Calculated properties

Cd2SnGeAs4 in Fmm2 / DFT-r2SCAN / energy relative to the ordered I-4 structure 40.88 meV per atom
Ag2AlGaSe4 in I-42m / DFT-PBE / energy relative to the ordered I-4 structure 33.31 meV per atom
Ag2GaAlS4 in Aem2 / HSEsol (remark: doubtful: it includes the strain energy of another functional's geometry) / energy relative to the ordered I-4 structure 68.23 meV per atom